amorphous InGaZnO4 of low density (5.24 g/cm³), O atom (bonded to 1 In, 1 Ga and 1 Zn; 2.84 Å from the defect) at an O vacancy holding one H (charge +1; as H on metal; the missing O was bonded to 1 In, 1 Ga and 1 Zn; nearest metals Ga at 1.5 Å, Zn at 2.4 Å, In at 3.3 Å, Zn at 3.4 Å and Zn at 3.4 Å)
functional: r²SCAN
remark: such values missed their lab check; a learned potential made the glass
¹⁷O QCC (C_Q): 5.56 MHz
η (EFG): 0.09